* interstitial H atom in the vicinity of the a-HfO2/a-In2O3 interface, 0.5 Å inside a-HfO2 from interface 2, coordinated by 1 O (q = +1) or 2 In (q = -1): HSE06 (remark: one site in one model; a metastable level; its depth differs with its charge; this method missed its lab check; includes rebonding) vertical level above valence band of amorphous In2O3 (charge -1 to 0) 0.33 eV, relaxation energy after the vertical transition (charge -1 to 0) 1.11 eV, mass-weighted displacement ΔQ between the charge states (0/-1) 12.4 amu^½ Å